First-principles data

Q: What does r²SCAN+U give for SrFe(CO3)2 (space group P-1)?
A: The net magnetic moment μ is 0.0 Bohr magnetons per atom.

Q: What does r²SCAN+rVV10 give for monoclinic TlNpBr5 (space group C2/c)?
A: The net magnetic moment μ is 0.0 Bohr magnetons per atom.

Q: What does DFT-r2SCAN give for monoclinic La3Co2Ga4 (space group C2/m)?
A: The net magnetic moment μ is 0.0 Bohr magnetons per atom.

Task: estimate the r²SCAN+rVV10 result for rhombohedral CrTa2Se2S4 (space group R3m).
Answer: net magnetic moment μ 0.0 Bohr magnetons per atom